First-principles data

r2SCAN gives NbPt3 [P21/m] an E_coh of 6.57 eV atom⁻¹.
r2SCAN predicts that Th3N4 [R-3m] has an E_coh of 7.11 eV atom⁻¹.
RPA gives AlB2-type ScB2 (r²SCAN-relaxed geometry) an E_coh of 5.92 eV atom⁻¹.
r2SCAN+rVV10 gives Heusler Mn2VGa [Fm-3m] an E_coh of 4.05 eV atom⁻¹.
RPA gives HfAu2 [I4/mmm] (r²SCAN-relaxed geometry) an E_coh of 4.85 eV atom⁻¹.
r2SCAN gives karrooite (MgTi2O5) [Cmcm] an E_coh of 6.43 eV atom⁻¹.
r2SCAN+rVV10 gives Nb3Au [Pm-3n] an E_coh of 6.16 eV atom⁻¹.
r2SCAN+rVV10 predicts that Ag2Mo2O7 [P-1] has an E_coh of 5.10 eV atom⁻¹.
r2SCAN gives Eu3S4 [I-43d] an E_coh of 4.84 eV atom⁻¹.
RPA predicts that Heusler Co2FeSi (r²SCAN-relaxed geometry) has an E_coh of 4.57 eV atom⁻¹.
r2SCAN gives hexagonal PtPb an E_coh of 4.56 eV atom⁻¹.
r2SCAN+rVV10 gives rock-salt CrN an E_coh of 5.20 eV atom⁻¹. When CrN (Fm-3m) is measured, the cohesive energy is 5.14 eV per atom (NaCl type).